Compound  Symmetry  Method  Drude plasma frequency [eV]  Fermi-surface rms average of vF [×10⁵ m/s]  ρ0 × λ [×10⁻¹⁶ Ω m²]  Smallest intraband plasma frequency [eV]  Maximum Drude plasma frequency [eV]  Product of bulk resistivity and mean free path (ρ0λ) along the optimal axis [×10⁻¹⁶ Ω m²]
Cu2LaSn2  No. 11  DFT-r2SCAN  4.36  6.52  17.8  3.57  4.76  15.0
CuF5Ni  No. 2  r2SCAN+U  1.66  2.85  53.2  1.31  1.92  41.8
Au3CuSr2Zn4  No. 115  DFT-r2SCAN  5.34  7.47  13.6  4.21  5.82  11.3
BaGaMg2Pt  No. 107  DFT-r2SCAN  4.32  4.58  14.5  4.17  4.60  13.6